r2SCAN+rVV10 run on one HF molecule on free-standing monolayer h-BN with a triangular nine-atom hole (six B and three N) whose 9 rim atoms each carry one H, transition-state structure for through-plane transport (remark: a lower path may be missing; within the noise) finished: harmonic vibrational wavenumber ν̃ of the guest, 4th highest mode, host atoms frozen = 49 cm-1, harmonic vibrational wavenumber ν̃ of the guest, 5th highest mode, host atoms frozen = 32 cm-1